Compound, Space group, Case, Theory, DOS near EF (about ±0.4 eV) [states/eV per atom]
BaGa4Al3, "P4/mmm, tetragonal", -, rev-vdW-DF2, 0.286
Ti4AlCN2, P63/mmc, "P substituting for N, 8.33% P", mTASK, 0.343